Computed values

OH-terminated amorphous Al2O3 (7.2 OH nm⁻²), reaction [C4H12NSi]* + Mo(CO)6 → [C4H12NSi]Mo(CO)5* + CO at a full inhibitor layer of bis(dimethylamino)dimethylsilane (bound by SiMe2(NMe2)2 + H* → SiC4H12N* + C2H7N; 1.8 per nm²), less one molecule per cell,, 1.11 nm² cell by r²SCAN+rVV10 (remark: one patch of a glass that a learned potential made; the slab has a lower form) → reacting Mo-N distance at the transition state 3.00 Å, reacting Mo-C distance at the transition state 2.80 Å
amorphous Si3N4 with 4.3 NH2 and 4.3 NH per nm², reaction N-H* + MoO2Cl2 → N-MoO2Cl* + HCl at a full inhibitor layer of butyltrihydroxysilane (bound by Si(nBu)(OH)3 + NH2* → SiC4H11O3* + NH3; 3.4 per nm²), 1.16 nm² cell by r²SCAN+rVV10 (remark: an unconfirmed saddle; one patch of a glass that a learned potential made; the slab has a lower form) → reacting Mo-N distance at the transition state 1.98 Å, reacting N-H distance at the transition state 1.87 Å, reacting Mo-Cl distance at the transition state 2.66 Å, reacting H-Cl distance at the transition state 1.34 Å
bare tungsten(110), reaction Mo(NtBu)2(NMe2)2 → Mo(NtBu)2(NMe2)* + NMe2* (Mo(NtBu)2(NMe2)2 = bis(tert-butylimido)bis(dimethylamido)molybdenum) at a full inhibitor layer of bis(dimethylamino)dimethylsilane (bound by SiMe2(NMe2)2 → SiC4H12N* + C2H6N*; 1.3 per nm²), 1.48 nm² cell by r²SCAN+rVV10 (remark: the inhibitors move aside, over an unknown barrier) → reacting Mo-N distance at the transition state 2.94 Å, reacting N-W distance at the transition state 2.47 Å
a-SiO2 in the dried state (surface concentration of free OH: 1.4/nm²) with Si sites that are strained and exposed, reaction [C2H6N]* + MoCl5 → Cl* + [C2H6N]MoCl4 at a full inhibitor layer of (dimethylamino)trimethylsilane (bound by SiMe3(NMe2) → SiC3H9* + C2H6N*; 0.7 per nm²), 1.45 nm² cell by r²SCAN+rVV10 (remark: one patch of a glass that a learned potential made; the slab has a lower form) → reacting Mo-N distance at the transition state 2.05 Å, reacting Cl-Si distance at the transition state 2.20 Å, reacting Mo-Cl distance at the transition state 2.61 Å, reacting N-Si distance at the transition state 2.38 Å